According to r2SCAN meta-GGA, NbCuGa (P21/m) has a 4p-projected electron count per Ga site in the occupied bands of 2.5 and a band center ε_4p − EF of occupied Ga states of -3.19 eV. According to r2SCAN meta-GGA, Ag6Ge2O7 (P2_1) has a 4d-projected electron count per Ag site in the occupied bands of 9.8, a mean energy of the filled silver 4d states measured from the valence band edge of -2.68 eV, a 4s-projected electron count per Ge site in the occupied bands of 0.5, a mean energy of the filled germanium 4s states measured from the valence band edge of -8.24 eV, a 4p-projected electron count per Ge site in the occupied bands of 1.0 and a mean energy of the filled germanium 4p states measured from the valence band edge of -5.27 eV. At the r2SCAN meta-GGA level, La4Ti5O2S12 (Amm2) shows a 2p-projected electron count per O site in the occupied bands of 4.8, a mean energy of the filled oxygen 2p states measured from the valence band edge of -5.51 eV, a 3p-projected electron count per S site in the occupied bands of 4.6 and a mean energy of the filled sulfur 3p states measured from the valence band edge of -3.50 eV. According to r2SCAN meta-GGA, CuAgIn2 (Imm2) has a 5p-projected electron count per In site in the occupied bands of 2.2 and a band center ε_5p − EF of occupied In states of -3.49 eV. At the r2SCAN meta-GGA level, SrLaNi8B2 (P6/mmm) shows a 2p-projected electron count per B site in the occupied bands of 2.8 and a band center ε_2p − EF of occupied B states of -4.20 eV. According to r²SCAN+rVV10, C22H28CuN2O10 (P-1) has a 2p-projected electron count per N site in the occupied bands of 2.9, a mean energy of the filled nitrogen 2p states measured from the valence band edge of -4.89 eV, a 1s-projected electron count per H site in the occupied bands of 0.6, a mean energy of the filled hydrogen 1s states measured from the valence band edge of -5.70 eV, a 3d-projected electron count per Cu site in the occupied bands of 9.2 and a mean energy of the filled copper 3d states measured from the valence band edge of -1.98 eV. At the r²SCAN+rVV10 level, BaGeP2 (C2/c) shows a 5p-projected electron count per Ba site in the occupied bands of 6.0, a mean energy of the filled barium 5p states measured from the valence band edge of -13.20 eV, a 4s-projected electron count per Ge site in the occupied bands of 1.2, a mean energy of the filled germanium 4s states measured from the valence band edge of -9.62 eV, a 4p-projected electron count per Ge site in the occupied bands of 2.5 and a 3p-projected electron count per P site in the occupied bands of 4.1. According to r2SCAN meta-GGA, LaYNi2Ge2 (P-3m1) has a 3d-projected electron count per Ni site in the occupied bands of 8.9, a band center ε_3d − EF of occupied Ni states of -1.71 eV, a 4s-projected electron count per Ge site in the occupied bands of 1.4, a band center ε_4s − EF of occupied Ge states of -8.66 eV, a 4p-projected electron count per Ge site in the occupied bands of 3.2 and a band center ε_4p − EF of occupied Ge states of -2.47 eV. At the r2SCAN meta-GGA level, NbCuGeSi (P4/nmm) shows a 4p-projected electron count per Ge site in the occupied bands of 3.0, a band center ε_4p − EF of occupied Ge states of -4.07 eV, a 3p-projected electron count per Si site in the occupied bands of 2.7 and a band center ε_3p − EF of occupied Si states of -4.39 eV. At the r2SCAN meta-GGA level, shortite Na2Ca2(CO3)3 shows a 2p-projected electron count per C site in the occupied bands of 1.4, a mean energy of the filled carbon 2p states measured from the valence band edge of -5.88 eV, a 2p-projected electron count per O site in the occupied bands of 4.9 and a mean energy of the filled oxygen 2p states measured from the valence band edge of -3.06 eV. At the r²SCAN+rVV10 level, InSn3Se4 (P4/mmm) shows a 4p-projected electron count per Se site in the occupied bands of 4.5 and a band center ε_4p − EF of occupied Se states of -3.58 eV. According to r²SCAN+rVV10, Rb2AgBiCl6 (I4/m) has a 6p-projected electron count per Bi site in the occupied bands of 1.9, a 3p-projected electron count per Cl site in the occupied bands of 5.6 and a mean energy of the filled chlorine 3p states measured from the valence band edge of -2.85 eV. At the r2SCAN meta-GGA level, CeThN2Te (I4mm) shows a 5p-projected electron count per Te site in the occupied bands of 4.6 and a mean energy of the filled tellurium 5p states measured from the valence band edge of -1.76 eV. According to r2SCAN meta-GGA, Ti5FeSb3 (P6_3/mcm) has a 5p-projected electron count per Sb site in the occupied bands of 3.7 and a band center ε_5p − EF of occupied Sb states of -4.02 eV. According to r²SCAN+rVV10, BaSr5S6 (C2/m) has a 5p-projected electron count per Ba site in the occupied bands of 6.0, a mean energy of the filled barium 5p states measured from the valence band edge of -11.38 eV, a 3p-projected electron count per S site in the occupied bands of 5.5 and a mean energy of the filled sulfur 3p states measured from the valence band edge of -1.02 eV. At the r2SCAN meta-GGA level, Ti4C2SbTe (P-6m2) shows a 5p-projected electron count per Sb site in the occupied bands of 3.6, a band center ε_5p − EF of occupied Sb states of -3.70 eV, a 5s-projected electron count per Te site in the occupied bands of 1.7, a band center ε_5s − EF of occupied Te states of -12.70 eV, a 5p-projected electron count per Te site in the occupied bands of 4.4 and a band center ε_5p − EF of occupied Te states of -4.47 eV. According to r2SCAN meta-GGA, VFe5Si2 (R-3m) has a 3d-projected electron count per V site in the occupied bands of 3.9, a band center ε_3d − EF of occupied V states of -2.91 eV, a 3d-projected electron count per Fe site in the occupied bands of 7.0, a band center ε_3d − EF of occupied Fe states of -2.33 eV, a 3p-projected electron count per Si site in the occupied bands of 3.1 and a band center ε_3p − EF of occupied Si states of -4.83 eV. At the r²SCAN+rVV10 level, Cs3Ag2PdCl9 (P-3m1) shows a 5p-projected electron count per Cs site in the occupied bands of 6.0, a band center ε_5p − EF of occupied Cs states of -6.78 eV, a 4d-projected electron count per Ag site in the occupied bands of 9.7, a band center ε_4d − EF of occupied Ag states of -3.11 eV, a 4d-projected electron count per Pd site in the occupied bands of 8.5 and a band center ε_4d − EF of occupied Pd states of -3.30 eV. At the r²SCAN+rVV10 level, Pu2I3F (C2/m) shows a 2p-projected electron count per F site in the occupied bands of 5.4 and a mean energy of the filled fluorine 2p states measured from the valence band edge of -7.88 eV. At the r2SCAN meta-GGA level, TmMoO4Cl (C2/m) shows a 3p-projected electron count per Cl site in the occupied bands of 5.5 and a mean energy of the filled chlorine 3p states measured from the valence band edge of -1.12 eV. At the r2SCAN meta-GGA level, Ni2Pt2GeSi (P4mm) shows a 4p-projected electron count per Ge site in the occupied bands of 3.0, a band center ε_4p − EF of occupied Ge states of -5.28 eV, a 3p-projected electron count per Si site in the occupied bands of 2.9 and a band center ε_3p − EF of occupied Si states of -5.49 eV. At the r2SCAN meta-GGA level, Mg2AlSbO6 (R3) shows a 2p-projected electron count per O site in the occupied bands of 5.2 and a mean energy of the filled oxygen 2p states measured from the valence band edge of -1.99 eV. According to r²SCAN+rVV10, SrHgSiS4 (Ama2) has a 5d-projected electron count per Hg site in the occupied bands of 9.9, a mean energy of the filled mercury 5d states measured from the valence band edge of -6.36 eV, a 3p-projected electron count per Si site in the occupied bands of 2.2, a 3p-projected electron count per S site in the occupied bands of 4.9 and a mean energy of the filled sulfur 3p states measured from the valence band edge of -2.43 eV. At the r2SCAN meta-GGA level, NbNi3Zn2 (P4/mmm) shows a 4d-projected electron count per Nb site in the occupied bands of 4.4, a band center ε_4d − EF of occupied Nb states of -2.54 eV, a 3d-projected electron count per Ni site in the occupied bands of 9.0, a band center ε_3d − EF of occupied Ni states of -2.03 eV, a 3d-projected electron count per Zn site in the occupied bands of 10 and a band center ε_3d − EF of occupied Zn states of -7.49 eV.